Calculated properties

We ran PET-OMat-S (machine-learned potential) on HfTaNb [P3m1, trigonal] and found that its cell volume per atom is 19 Å3/atom.
We ran r²SCAN on Cs₂SnCl₄IBr [I4mm, tetragonal] and found that its hole effective mass (harmonic mean over directions) is 1.206 m₀, its highest Gamma-point phonon wavenumber of the calculated cell is 283.4 cm⁻¹ and its excess enthalpy over a mechanical mixture of I4/mmm Cs₂SnCl₄Br₂ and I4/mmm Cs₂SnCl₄I₂ is 3.173 meV atom⁻¹.